compound & symmetry & theory & remark & maximum zone-center phonon frequency (no LO-TO splitting) [1/cm] \\
\hline
trigonal AlGa$_{3}$Se$_{4}$F$_{4}$ & P3m1 & rVV10 & without LO-TO splitting & 762 \\